Compound & Space group & System & Method & Remark & Result \\
\hline
Sc5In2Al & I4/mmm & - & HISS & - & N(E) within ~0.2 eV of E_F 0.577 states/eV per atom \\
Ta3W2Mo2P7 & P3m1 & B_i^× center, 42-site supercell, all Δμ = 0 relative to the elemental phases & r2SCAN & - & formation energy E_f 1.96 eV \\
MgHg4SeTe4 & Imm2 & (100) surface, 6.8 Å film & r2SCAN & - & mean nearest-neighbour distance 2.731 angstrom; film thickness t from the outermost nuclear positions 5.014 angstrom; minimum interatomic distance 2.553 angstrom \\
WCr & Imma & (001) face, 4.3 Å thick film & r2SCAN & - & vacuum work function 4.68 eV \\
Cd4HgS4Se & Imm2 & (010) surface, 4.2 Å film & PET-MAD-S 1.6 (machine-learned potential) & - & surface energy 0.33 J/m^2 \\
Sc4AsTe3 & I4/mmm & - & HSE06 & - & N(E) within ~0.4 eV of E_F 0.411 states/eV per atom \\
ordered Ba2.5Sr0.5Lu2O5Te & I4mm & - & HSE06 & - & E_form -3.04 eV per atom \\
PbSnSSe & Cm & P substituting for S (site 1 of 2), 1 in 9 & PBEsol & doubtful & substitution energy 1.14 eV \\
CaNi4Si6 & I-42m & - & r²SCAN+rVV10 & - & N(E) within ~0.4 eV of E_F 0.327 states/eV per atom \\
Ca2LaInSe3S & Pm & - & HSE06 & - & calculated energy gap 0.42 eV \\
Sc2Bi2Sb2Te9 & - & sheet & MS1 & - & ionization energy 5.19 eV \\
ScZrRuCo & P4mm & - & HSE06 & - & N(E) within ~0.2 eV of E_F 0.341 states/eV per atom; spin polarization around the Fermi energy 34.30 % \\
ordered CoPTe0.625Se0.375 & P1 & - & GW (G0W0 from PBEsol) & - & calculated energy gap 0.83 eV \\
ZrRuFeSn & F-43m & - & BEEF-vdW & - & N(E) within ~0.2 eV of E_F 0.167 states/eV per atom; mean Fermi velocity ⟨v_F⟩ 1.948 10⁵ m/s \\
AgCuIn2Se2Te2 & C2 & - & HISS & - & calculated largest spacing between adjacent energy levels near the Fermi level 1.261 eV; calculated E_LUMO − E_HOMO 1.261 eV \\
Bi3Te2Se & P-3m1 & Mo_Bi center (site 2 of 3), 1 out of 18 & HSE06 & - & calculated E_LUMO − E_HOMO 0.000 eV; total spin magnetic moment of the cell 3 μB; largest on-site spin moment 2.455 μB \\